DFT results

r2SCAN+rVV10 run on hexagonal MoS2(0001) deposited on α-CdP2(100) finished: work of separation = 0.38 J/m2, shortest distance across the interface = 2.86 Å, potential step due to the interface dipole = 0.06 eV
r2SCAN+rVV10 run on tetragonal WSi2(001) deposited on trigonal SrSb2O6(10-12) (remark: this method failed a lab check: work of separation) finished: work of separation = 2.00 J/m2
r2SCAN+rVV10 run on Zr(0001) on Sr-ended SrHfO3(101) (orthorhombic perovskite structure) finished: interlayer distance at the interface = 2.57 Å
r2SCAN+rVV10 run on perovskite YScO3(110) deposited on orthorhombic AlGaN2(100) [wurtzite (11-20)] finished: work of separation = 2.66 J/m2, shortest distance across the interface = 1.77 Å, potential step due to the interface dipole = -1.96 eV
r2SCAN with HSE06 band edges run on V3Rh deposited on GaAs(100) (remark: this method failed its lab check) finished: Schottky barrier Φ_n = 0.71 eV, Schottky barrier Φ_p = 0.51 eV
r2SCAN with hybrid band edges run on amorphous NbTaO5 on Si (remark: a learned potential made the glass; this method failed its lab check) finished: ΔE_c (NbTaO5 minus Si) = 0.325 eV, ΔE_v (barrier for holes from Si into NbTaO5) = 3.646 eV
r2SCAN+rVV10 run on Cr(110) on a Ta2C(0001) substrate finished: work of separation = 5.35 J/m2, adhesion work (no more than twice the surface energy of the metal) = 5.35 J/m2, interlayer distance at the interface = 2.31 Å
r2SCAN+rVV10 with HSE06 band edges run on tetragonal Ca2ZnN2(110) on a X1-La2SiO5(010) substrate finished: VBO (Ca2ZnN2 − La2SiO5) = 2.59 eV, CBO (Ca2ZnN2 − La2SiO5) = -2.06 eV